Calculated properties

O5TaV (Pnma, no. 62); r2SCAN+rVV10; bulk modulus B0 118 GPa
AsBe2Cs3S2 (C2/m, no. 12); HSEsol; formation energy -0.93 eV atom⁻¹
Na2SrO2 (P-3m1); r2SCAN meta-GGA; average volume per atom 15.0 Å³/atom
Be4CdPo5 (I-4, no. 82); SCAN; net spin moment 0.00 μ_B/atom
Fe2MnNbSn8 (P422, no. 89), (1 1 0) facet; RPBE; RPBE adsorption energy of H -0.37 eV
B2 TiRu (Pm-3m); r2SCAN meta-GGA; bulk modulus B0 231 GPa
Na4NbAlAs4 (I222), interstitial H; r2SCAN, against HSE06's band edges; donor ionization energy 0.48 eV; acceptor ionisation energy (EA − EV) 0.70 eV; depth ΔE of the deepest defect level from the closer of Ec and Ev 0.48 eV; formation energy of H_i⁺ at the VBM relative to H2 gas 0.87 eV
GdLi3N2 (Ia-3, no. 206); HSE06 hybrid DFT; calculated energy gap 3.03 eV
Sb3AsO6 (P-1); HSE06+D3; calculated energy gap 3.20 eV
GaTc3Y2 (P63/mmc, no. 194); r2SCAN meta-GGA; shear modulus 47 GPa; elastic modulus (E) 127 GPa
Pd2V5Mo2N6 (P3m1); r2SCAN+rVV10; average volume per atom 9.9 Å³/atom
As3Ca2Sr3 (P63/mcm, no. 193); r2SCANh; formation energy -1.29 eV atom⁻¹